tetragonal TlIn3Se4 (space group I422, #97) was studied in r²SCAN, where its magnetic moment per atom equals 0.00 μB per atom. Within r2SCAN+rVV10 with HSE06 band edges, a bilayer with BN on top of In2Se3-down (remark: this method failed a lab check: barrier for holes) is found to have a barrier height for holes going from In2Se3-down to BN of 1.19 eV. Within r2SCAN+rVV10 with HSE06 band edges, an In(101) coating on LaAlO3(11−20) is found to have a barrier height Φ_Bn of 1.25 eV. 1L-antimonene on an Ag(111) electrode was studied in r2SCAN+rVV10 with HSE06 band edges (remark: this method failed a lab check: a barrier's change between two contacts, against spectra), where its barrier height Φ_Bn equals 0.571 eV and its barrier height Φ_Bp equals 0.898 eV. Within a dielectric-dependent hybrid + SOC, the BaTiO3/KTaO3 heterojunction, strained to LaScO3 (001) is found to have a barrier height for holes going from BaTiO3 to KTaO3 of 0.289 eV, a computed band gap of BaTiO3 of 3.10 eV and a computed band gap of KTaO3 of 3.65 eV. Within r²SCAN, cubic ordered ZnSe0.25S0.75 (space group P-43m, #215) is found to have a work of adhesion at the interface with Ag(001) calculated with the r2SCAN functional of 0.43 J/m^2. olivine Mg2SiO4(100) was studied in r²SCAN, where its E_vac − E_VBM equals 5.84 eV. Within r2SCAN+rVV10 with HSE06 band edges, BaTiO3(110) [P4mm] covered by LaScO3(100) [Pnma] is found to have a barrier height for holes going from LaScO3 to BaTiO3 of -0.199 eV and a barrier height for electrons going from BaTiO3 to LaScO3 of 2.36 eV. Within r2SCAN+rVV10, the Pb(100) [Fm-3m]/CuCl(100) [F-43m] interface is found to have a shortest interatomic distance across the interface of 2.71 Å and an interface dipole potential step ΔV of -1.08 eV. Within r2SCAN+rVV10, Fm-3m CeO2(111) on Pmn21 Ag3AsS4(010) is found to have an interfacial work of separation of 0.591 J/m^2, a shortest interatomic distance across the interface of 2.32 Å and an interface dipole potential step ΔV of -0.669 eV. Within r2SCAN+rVV10, the Ti2Se(100) [Pnnm]/Cu(100) [Fm-3m] interface is found to have an interfacial work of separation of 2.93 J/m^2, a shortest interatomic distance across the interface of 2.39 Å and a ΔΦ (Ti2Se relative to Cu) of -0.767 eV. B6O(01-12) [R-3m] covered by HfO2(210) [Pca2_1] was studied in r2SCAN+rVV10 with HSE06 band edges, where its barrier height for holes going from HfO2 to B6O equals -3.44 eV and its barrier height for electrons going from B6O to HfO2 equals -0.205 eV.